According to WC, a (110)-oriented MoVNb$_2$ surface (space group F$\bar{4}$3m) (6.7 Å film) has a density of states within about 0.2 eV of the Fermi level of 1.248 states/eV per atom.
According to DFT-r2SCAN, neutral yttrium on the radium site in Ra2YMoO6 (space group Fm-3m, No. 225) (30-atom cell) has a density of states within about 0.4 eV of the Fermi level of 0.471 states/eV per atom.